HSE12 run on BiAs₃S₆ in P2₁/m, nanosheet, 2 monolayers finished: calculated smallest direct gap = 1.705 eV
r2SCAN run on YRhGe(110) slab in Pnma, 7.2 Å thin film finished: work function = 3.7 eV
r2SCAN+rVV10 run on Ba₂PbRuO₆ in I4/m, neutral oxygen vacancy (6-fold site), vs. pure elements, 30 atoms/cell (remark: doubtful: it includes the strain energy of another functional's geometry) finished: formation energy = 2.2 eV
r2SCAN+SOC run on Sc4SeS3 in Cmmm, Br substituting for S (site 1 of 2), 1 in 12 finished: density of states within about 0.4 eV of the Fermi level = 0.532 states/eV per atom
r2SCAN run on La2ScPt2 in P4/mbm, Zn substituting for Pt, 1 in 12 finished: lattice constant a = 7.760 Å, lattice constant c = 4.158 Å, mean distance from the doped site to its 9 nearest neighbours = 3.103 Å, change in volume per atom = 0.459 %
LDA run on Sr₂CaAu₂ in P4/mbm, scandium on the calcium site, 1 in every 6 substituted finished: density of states within about 0.4 eV of the Fermi level = 0.633 states/eV per atom
LDA run on Tl₂TeCl₄Br₂ in I4/m (remark: doubtful: it includes the strain energy of another functional's geometry) finished: formation energy = -0.9 eV per atom
r2SCAN run on Mg₂ZnO₃(010) slab in Cmmm, 6.4 Å thin film finished: ionization energy = 4.5 eV